Computed values

HSE06 on r²SCAN geometries run on GaN [P63mc], recoiling Ga atom, wurtzite structure, bonded to 4 N, 192-atom cell at 0 K, kicked along [-0.73 1 -0.27 -0.28], 43° from pointing at a bonded neighbour, on a line that passes 1.0 Å from the N atom 3.6 Å ahead, one trajectory after a recoil of 61.6 eV (remark: not checked against measurements) finished: excess potential energy ΔE_pot over the pristine lattice at the trajectory's highest-energy snapshot = 47.71 eV
r²SCAN molecular dynamics run on HfO2, recoiling O atom, monoclinic baddeleyite structure, axes a < b < c, β = 99°, bonded to 3 Hf, 192-atom cell at 0 K, kicked along [0.28 -0.91 -1], 45° from pointing at a bonded neighbour, on a line that passes 0.3 Å from the O atom 2.5 Å ahead, one trajectory after a recoil of 39.1 eV (remark: the pseudopotentials are a few % off in the closest collision) finished: potential energy relative to the perfect crystal at 2.59 fs = 3.21 eV, potential energy relative to the perfect crystal at 3.64 fs = 6.30 eV, potential energy relative to the perfect crystal at 5.83 fs = 14.03 eV, potential energy relative to the perfect crystal at 8.3 fs = 18.14 eV, potential energy relative to the perfect crystal at 12.83 fs = 19.44 eV, potential energy relative to the perfect crystal at 19 fs = 16.11 eV